{"compound": "AlPtTa", "space_group": "F-43m", "method": "MS2", "orientationally averaged effective hole mass (harmonic average) [m₀]": 0.207}
{"compound": "HgCd4S2Te3", "space_group": "Cm", "method": "r²SCAN", "orientationally averaged effective hole mass (harmonic average) [m₀]": 0.192}
{"compound": "Ga5P2As3", "space_group": "Imm2", "method": "GGA-PBEsol", "orientationally averaged effective hole mass (harmonic average) [m₀]": 0.136}
{"compound": "Au2HgO4", "space_group": "I41/a", "method": "optB88-vdW", "orientationally averaged effective hole mass (harmonic average) [m₀]": 2.500}